β-niobium hemicarbide (-2% [11-20] uniaxial strain) was studied in r2SCAN, where its density of states within about 0.2 eV of the Fermi energy equals 0.409 states/eV per atom, its strain energy equals 5.790 meV atom⁻¹ and its applied uniaxial stress (σ > 0 for tension) equals -6.372 GPa.
Within HSEsol+SOC, monoclinic ReV2S6 (#8) (+0.75% [010] uniaxial strain) is found to have a density of states within about 0.2 eV of the Fermi energy of 0.300 states/eV per atom.
Within v2-sregTM, C15 HfCo2 (Fd-3m) is found to have a density of states within about 0.2 eV of the Fermi energy of 0.812 states/eV per atom, a spin polarization near the Fermi level of -33.40 % and a max. atomic spin moment ms of 1.094 μB.
Within r2SCAN, cubic AlPt2Lu (#225) is found to have a density of states within about 0.2 eV of the Fermi energy of 0.402 states/eV per atom and a ⟨vF⟩ of 8.632 10⁵ m/s.
hexagonal tin(II) selenide (#194) was studied in r2SCAN, where its density of states within about 0.2 eV of the Fermi energy equals 0.156 states/eV per atom and its ⟨vF⟩ equals 5.837 10⁵ m/s.
tetragonal AlNi4Y2Ge3 (#115) (+1.5% [100] uniaxial strain) was studied in HISS, where its density of states within about 0.2 eV of the Fermi energy equals 0.415 states/eV per atom.
Within OFR2, monoclinic PtTiTe4 (#10) (at 6 GPa) is found to have a density of states within about 0.2 eV of the Fermi energy of 0.564 states/eV per atom.
Within r2SCAN, monoclinic CoY3C4 (#12) is found to have a density of states within about 0.2 eV of the Fermi energy of 0.259 states/eV per atom, a Voigt–Reuss–Hill shear modulus of 37.34 GPa, an isotropic Young's modulus in the Voigt–Reuss–Hill (VRH) scheme of 101.6 GPa, a VRH Poisson's ratio of 0.360, an aggregate compressional wave velocity VP of 5.639 km/s and a polycrystalline transverse sound velocity of 2.637 km/s.
Within PBEsol+SOC, tetragonal Zn4CoMn5 (#123) is found to have a density of states within about 0.2 eV of the Fermi energy of 0.605 states/eV per atom, a max. atomic spin moment ms of 3.189 μB and a magnitude of the largest atomic orbital magnetic moment of 0.062 μB.
Within PBEsol, BiSbSTe2 (Cm) is found to have a density of states within about 0.2 eV of the Fermi energy of 0.124 states/eV per atom.
monoclinic Cu7Hg3 (#12) (+3% [001] uniaxial strain) was studied in PBEsol, where its density of states within about 0.2 eV of the Fermi energy equals 0.276 states/eV per atom and its applied uniaxial stress (σ > 0 for tension) equals 1.700 GPa.
tetragonal Pt4S (#114) was studied in LDA (remark: doubtful: the average over energy may be far from the value at the Fermi level itself, and can even change the other way), where its density of states within about 0.2 eV of the Fermi energy equals 0.526 states/eV per atom.
monoclinic Zn3Au4Mn2 (#12) was studied in r2SCAN, where its density of states within about 0.2 eV of the Fermi energy equals 0.361 states/eV per atom, its spin polarization near the Fermi level equals -24.62 % and its max. atomic spin moment ms equals 4.258 μB.
Within HSE06, Co4NiAl5 (P4/mmm) is found to have a density of states within about 0.2 eV of the Fermi energy of 0.166 states/eV per atom.
trigonal AlGaNSb (#156) was studied in LAK, where its density of states within about 0.2 eV of the Fermi energy equals 0.240 states/eV per atom and its ⟨vF⟩ equals 5.741 10⁵ m/s.
orthorhombic Bi2SnZn (#59) was studied in PBEsol, where its density of states within about 0.2 eV of the Fermi energy equals 0.475 states/eV per atom.
tetragonal SnNi2La2SiAs2 (#99) (-1% (001) biaxial strain) was studied in r2SCAN, where its density of states within about 0.2 eV of the Fermi energy equals 0.555 states/eV per atom, its strain energy equals 2.248 meV atom⁻¹ and its mean in-plane stress σ∥ (positive = tensile) equals -1.696 GPa.
hexagonal Sn3RuY3Ge2 (#189) (-1.5% [1-100] uniaxial strain) was studied in SG4, where its density of states within about 0.2 eV of the Fermi energy equals 0.521 states/eV per atom.
monoclinic Re3S3SeTe2 (#8) was studied in LDA, where its density of states within about 0.2 eV of the Fermi energy equals 0.423 states/eV per atom, its spin polarization near the Fermi level equals 0.95 % and its max. atomic spin moment ms equals 0.338 μB.
Within r2SCAN, Cu3AsS4 (I-42m) (+2.4% biaxial strain in the (100) plane) is found to have a density of states within about 0.2 eV of the Fermi energy of 0.080 states/eV per atom, a strain energy of 5.801 meV atom⁻¹ and a mean in-plane stress σ∥ (positive = tensile) of 2.222 GPa.
Within LDA, orthorhombic SnCu2GeO6 (#25) (-1.5% (001) biaxial strain) is found to have a density of states within about 0.2 eV of the Fermi energy of 0.470 states/eV per atom.
orthorhombic Fe2ReSi3 (#65) (in the MnFe2Si3 lattice) was studied in r2SCAN, where its density of states within about 0.2 eV of the Fermi energy equals 0.423 states/eV per atom, its spin polarization near the Fermi level equals -27.27 % and its max. atomic spin moment ms equals 1.946 μB.
tetragonal CrV8 (#139) was studied in HSE06, where its density of states within about 0.2 eV of the Fermi energy equals 1.126 states/eV per atom.
Within PBEsol, orthorhombic Cr3P4 (#71) is found to have a density of states within about 0.2 eV of the Fermi energy of 0.551 states/eV per atom.